DFT (PBE) predicts that CoAu in P4/mmm has a volume of 14.6 Å³ per atom.
DFT (PBE) gives the (110) facet of NbFeSb half-Heusler (8.4 Å slab) (remark: doubtful) a surface energy of 1.91 J/m².